Simulation summary

DFT (r2SCAN) run on CuCrPbO4 [C2/m] finished: theoretical band gap on the k-point mesh, which may exceed the true gap (0 if below 0.1 eV) = 0.00 eV
DFT-PBEsol run on Pb2SeTe [R-3m] finished: bulk modulus B = 49 GPa
RPBE run on Sn5Si3 [P3m1] (remark: doubtful: it includes the strain energy of another functional's geometry) finished: heat of formation = 0.2 eV/atom
DFT-PBEsol run on CdTi2Si [Pmmm] finished: longest Cd–neighbour distance in the first coordination sphere = 2.929 Å
DFT-PBE run on SnSi3C4 [P-43m], (111) plane strained biaxially by +0.5% finished: atomic volume = 12 A^3/atom
hybrid DFT (HSE06) run on SiSn [F-43m] finished: theoretical bandgap = 1.1 eV
DFT (LDA) run on FePtNi6 [P4/mmm] finished: magnetic moment per atom = 0.8 Bohr magnetons per atom
PET-OMat-S (machine-learned potential) run on AlFeCo2 [Cmmm], Cmmm ordering, 50% unlike pairs finished: atomic volume = 12 A^3/atom
HSE06@PBE run on Ag2Na3Cl5 [C2/m], uniaxial strain ∥ [001]: +1.5% finished: theoretical direct band gap = 4.259 eV
DFT (r2SCAN) run on Zr2V2GeSi [P4mm] finished: heat of formation = -0.8 eV/atom
GLLB-SC run on NaSbTe2 [R-3m], uniaxial strain ∥ [0001]: +1.2% finished: harmonic average of the effective mass of holes over crystal directions = 0.542 mₑ
DFT-PBEsol run on Mg2ZnO3 [P-3m1], +3% biaxial strain in the (0001) plane finished: static ε_r = 17